Computed values

Task: estimate the HSE06 result for Ti<sub>4</sub>In<sub>3</sub> (#191).
Answer: lowest optical-branch frequency at the BZ center (negative for an imaginary mode) 58.76 cm⁻¹